First-principles data

1. N1 P5 W6 in P-62m: r²SCAN volume 13.8 Å³ per atom